Calculated properties

| Compound | Space group | Case | Functional | Remark | Result |
|---|---|---|---|---|---|
| Cu (copper) | Fm-3m, no. 225 | interstitial F diffusion, exposed to HF and H<sub>2</sub> at 1 bar each, extrapolated from infinite dilution, ignoring compound formation | RPBE + harmonic transition-state theory on rescaled r2SCAN geometries and vibrations | not checked against measurements | log10 P (permeability in atoms/m/s, T = 100 °C) -25.7; log10 P (permeability in atoms/m/s, T = 400 °C) -6.3; log10 P (permeability in atoms/m/s, T = 800 °C) 2.8 |
| Ru(0001), with a quarter layer of O in hcp hollows (2×2) | - | O atom (in O2Ru; bonded to Ru) of reacted RuO4 (split into O2Ru (on Ru) and 2 × O (on Ru)), coverage 0.99 per nm² | r2SCAN ΔSCF on r2SCAN+rVV10 geometries | its lab check passed, but had no case like this; other products may be lower | O 1s BE (vs. E<sub>F</sub>, one-point calibration to experiment) 529.47 eV |
| gas-phase fragmentation of precursor ion RhH(PF<sub>3</sub>)<sub>4</sub>⁺ to product ion RhH(PF<sub>3</sub>)<sub>3</sub>⁺ and neutral PF<sub>3</sub> | - | - | ωB97M-V//ωB97X-D3(BJ) | not checked against measurements | 0 K dissociation energy 1.32 eV |
| gas-phase reaction e + Zr(NH<sub>2</sub>)<sub>2</sub> → NH<sub>2</sub>⁺ + Zr(NH<sub>2</sub>) + 2e | - | - | B2GP-PLYP-D3(BJ)//ωB97X-D3(BJ) | not checked against measurements; a ground state's spin is unsure; spin-contaminated | reaction threshold energy from thermochemistry at 0 K 15.35 eV |
| aqueous cleavage of the Si-O bond of Si(OCH3)2(CH=CH2)-OCH3 by acid hydrolysis with H3O⁺ | - | with 3 extra explicit water molecules and 1 M etchant, via an associative route | r2SCAN-D4/SMD//B3LYP-D4 | this method missed its lab check; probably too high, as the hydronium must stay beside the bond | G(reactant complex) − G(separated reactants) at 25 °C 15.3 kJ mol⁻¹; G<sub>rel</sub> of the Si–O bond-forming, H-transfer transition state TS1 (25 °C, zero at separated reactants) 77.9 kJ mol⁻¹; ΔG(separated reactants → intermediate adduct) at 25 °C 66.4 kJ mol⁻¹; Gibbs free energy of TS2 (Si–O bond cleavage with H transfer) relative to the separated reactants at 25 °C 66.8 kJ mol⁻¹; ΔG(separated reactants → product complex) at 25 °C 11.9 kJ mol⁻¹ |
| Al(CH3CH(CH2)CH3)Cp adsorbed on Al-terminated θ-CuAl2(001) | - | - | optB88-vdW//rev-vdW-DF2 | the same calculation in rev-vdW-DF2 missed its lab check; a bond is so stretched that an adsorbate may be little more than its pieces | energy of formation from Al(s), CH<sub>4</sub>(g) and H<sub>2</sub>(g) 7.12 eV |
| unsupported (112) nanosheet comprising 8 cationic layers of t-ZrO<sub>2</sub> (P42/nmc) | - | top and bottom surfaces each with 1 × (3 O removed, 2 N put in their place) per 37 Å² in-plane cell, indices in the 3.6 × 3.6 × 5.2 Å basis | r2SCAN+rVV10 | not checked against measurements; it may have no barrier to the lower form; only metastable; the k-mesh can miss a band edge | bulk-referenced EA on the higher-vacuum-level side of the slab 1.54 eV; electron affinity E<sub>vac</sub> − E<sub>C</sub> (bulk E<sub>C</sub>, lower of the two faces' vacuum levels) 1.36 eV |
| H-terminated Si(100)-(2×1) (one H per dimer atom) | - | C atom (in CH3O; bonded to 3 H and O) of reacted HCHO (turned into CH3O (with H from the slab, on Si)), surface concentration Γ = 0.85 nm⁻² | HSE06 ΔSCF on r2SCAN+rVV10 geometries | other products may be lower | C 1s XPS peak position on a binding-energy scale zeroed at the adsorbate-free surface's vacuum level and calibrated with one measured line 290.90 eV |
| 2H-tungsten disulfide | P6<sub>3</sub>/mmc, no. 194 | Ce<sub>W</sub> center, chemical potentials referenced to the elemental phases | HSE06 hybrid DFT | not converged with the cell's size; a lower state may be missing; a hybrid suits this metal reservoir poorly; not checked against measurements | formation energy (charge 0, Fermi level at VBM) 0.56 eV |
| gas-phase dissociation AlH2(OEt) → AlH(OEt) + H | - | - | ωB97M-V//ωB97X-D3(BJ) | not checked against measurements | bond dissociation energy at 0 K 3.65 eV |
| CCCHO adsorbed on the Mo (110) facet | - | - | rev-vdW-DF2 | this method missed its lab check | energy of formation from CH<sub>4</sub>(g), H<sub>2</sub>O(g) and H<sub>2</sub>(g) 2.25 eV |
| adsorbed Ta(CH<sub>3</sub>)<sub>2</sub> species on the N-terminated (10-11) facet of ε-phase TaN | - | - | r2SCAN+rVV10//rev-vdW-DF2 | the same calculation in rev-vdW-DF2 missed its lab check | energy of formation from Ta(s), CH<sub>4</sub>(g) and H<sub>2</sub>(g) 0.33 eV |